GGA-PBEsol gives ordered In0.5Al0.5P (space group P-4m2, No. 115) a mean electron effective mass of 0.33 electron masses.
r2SCAN meta-GGA predicts that HfZr2TiO8 (space group I-42m) (+1.5% uniaxial strain along [110]) (remark: doubtful) has a mean electron effective mass of 2.88 electron masses.
GGA-PBEsol gives ordered Mg0.5Cd0.5S (space group R3m, No. 160) (+2% equibiaxial strain in (0001), other strain components zero) a mean electron effective mass of 0.18 electron masses.
GGA-PBEsol predicts that InGa3Al2N6 (space group P3m1, No. 156) has a mean electron effective mass of 0.20 electron masses.
GGA-PBEsol predicts that Sr2Pb2ZrSnTi2O12 (space group I4mm, No. 107) (-1% biaxial strain parallel to (110)) (remark: doubtful) has a mean electron effective mass of 0.71 electron masses.
GGA-PBEsol predicts that BaAl2TiO6 (space group R32, No. 155) has a mean electron effective mass of 1.01 electron masses.
PBE+D3(BJ) gives W4S5Te3 (space group Cm) a mean electron effective mass of 0.51 electron masses.
r2SCAN+rVV10 gives SrSnO3 (space group P63mc) a mean electron effective mass of 0.36 electron masses.
DFT-LDA gives Sn3Ge5Se7Te (space group Pm, No. 6) a mean electron effective mass of 0.19 electron masses.
GGA-PBEsol predicts that Sr2Bi2O4BrCl (space group Amm2, No. 38) (-1.5% biaxial strain parallel to (001)) (remark: doubtful) has a mean electron effective mass of 0.63 electron masses.
DFT-LDA gives Pb2SiO4 (space group I4/mmm, No. 139) a mean electron effective mass of 0.32 electron masses.
revPBE gives Sr2OCl2 (space group Cmmm, No. 65) (pressure: 6 GPa) a mean electron effective mass of 0.65 electron masses.
GGA-PBE gives SiSb2O7 (space group P63/m) a mean electron effective mass of 0.44 electron masses.
DFT-LDA gives TaSbO5 (space group Pm, No. 6) (+0.8% biaxial strain parallel to (100)) a mean electron effective mass of 0.48 electron masses.
PBEsol+D3(BJ) predicts that a freestanding sheet of ordered Cd0.5Zn0.5I2 (remark: doubtful) has a mean electron effective mass of 0.39 electron masses.
r2SCAN+D4 predicts that a sheet of InS has a mean electron effective mass of 0.26 electron masses.
mBJ gives cristobalite-like BPO4 (-1.6% biaxial strain parallel to (001)) a mean electron effective mass of 0.67 electron masses.
AM05 predicts that ordered In0.5Ga0.5N (space group P3m1, No. 156) has a mean electron effective mass of 0.05 electron masses.
PBE+D4 gives Zn2GaAl3O8 (space group Cm, No. 8) (-4.5% biaxial strain parallel to (010)) a mean electron effective mass of 0.33 electron masses.
r2SCAN meta-GGA predicts that inverse spinel MgGa2O4 (space group Imma, No. 74) (-2.4% strain along [010], no Poisson relaxation) has a mean electron effective mass of 0.29 electron masses.
vdW-DF-cx gives monoclinic HfO2 (space group P21/c, No. 14) (-2.25% biaxial strain parallel to (001)) a mean electron effective mass of 1.35 electron masses.
GGA-PBEsol predicts that MnAl2TiO6 (space group R3, No. 146) (remark: doubtful) has a mean electron effective mass of 3.13 electron masses.
GGA-PBEsol predicts that ordered PbSe0.75Te0.25 (space group C2/m, No. 12) (remark: doubtful) has a mean electron effective mass of 0.11 electron masses.
optB88-vdW gives In5ScN6 (space group Pmm2, No. 25) a mean electron effective mass of 0.09 electron masses.
GGA-PBEsol gives Lu3GeN3O2 (space group Fmm2, No. 42) (remark: doubtful) a mean electron effective mass of 0.60 electron masses.
GGA-PBE predicts that RbAgAu6S4 (space group Cm, No. 8) (+2% [010] uniaxial strain) has a mean electron effective mass of 0.37 electron masses.
DFT-LDA predicts that ordered Ge1.5Si1.5N4 (space group C2, No. 5) (under +3% shear between [010] and [001]) has a mean electron effective mass of 0.44 electron masses.
PBE+SOC gives SnSi2Ge3 (space group Cc, No. 9) a mean electron effective mass of 0.24 electron masses.
GGA-PBE gives ScYAlN3 (space group Imm2, No. 44) (remark: doubtful) a mean electron effective mass of 0.30 electron masses.
GGA-PBE predicts that Ge3Hf3N8 (space group P-6, No. 174) has a mean electron effective mass of 0.33 electron masses.
GGA-PBEsol predicts that K3TaO8 (space group I-42m, No. 121) (+1.5% equibiaxial strain in (001), other strain components zero) has a mean electron effective mass of 1.42 electron masses.
DFT-LDA gives Pb7S4Se3 (space group R3m, No. 160) (remark: doubtful: the gap is so narrow that the bands may be inverted) a mean electron effective mass of 0.10 electron masses.